Computed values

According to HSE06 hybrid DFT, Ag3RbS2 (C2/m) has a calculated minimum direct energy gap of 1.23 eV.
According to r2SCAN meta-GGA, FeTeSe (P213) (spin polarization neglected) has a calculated minimum direct energy gap of 0.36 eV.